Simulation summary

At the r2SCAN fit to orders, Monte Carlo level, VOF (P41212) (transition: Curie) shows a Curie temperature by the fit to orders of 207 K.
At the r2SCAN+rVV10 fit to orders, Monte Carlo level, CrWI6 (R3) shows a Curie temperature by the fit to orders of 141 K.
At the r2SCAN+U fit to orders, Monte Carlo level, VTcF6 (R-3) (transition: Curie) shows a Curie temperature by the fit to orders of 289 K.
According to r2SCAN+U fit to orders, Monte Carlo, CoF2 (P-3m1) (transition: Curie) has a Curie temperature by the fit to orders of 49 K.
At the r2SCAN+U fit to orders, Monte Carlo level, SrAcMnFeO6 (F-43m) (transition: Curie) shows a Curie temperature by the fit to orders of 175 K.
At the r2SCAN+U fit to orders, Monte Carlo level, perovskite YTiO3 (transition: Curie) shows a Curie temperature by the fit to orders of 55 K. As measured, YTiO3 (Pnma) has a Curie temperature of 30 K (perovskite).
According to r2SCAN+U fit to orders, Monte Carlo, Mn3VF8 (P-31m) (transition: Curie) has a Curie temperature by the fit to orders of 33 K.
At the r2SCAN+U fit to orders, Monte Carlo level, Ra3Fe2O7 (Ccce) shows a Curie temperature by the fit to orders of 148 K.
At the r2SCAN+U fit to orders, Monte Carlo level, TlFe2CrO6 (R3) (transition: Curie) shows a Curie temperature by the fit to orders of 479 K.
At the r2SCAN+U fit to orders, Monte Carlo level, FeVF6 (R-3) (transition: Curie) shows a Curie temperature by the fit to orders of 151 K.
According to r2SCAN+rVV10 fit to orders, Monte Carlo, CoMn2O4 (I41/a) (transition: Curie) has a Curie temperature by the fit to orders of 292 K. As measured, CoMn2O4 (tetragonally distorted spinel (hausmannite type), I41/amd) has a Curie temperature of 100 K.
At the r2SCAN+U fit to orders, Monte Carlo level, CoFe3O6 (Cm) (transition: Curie) shows a Curie temperature by the fit to orders of 607 K.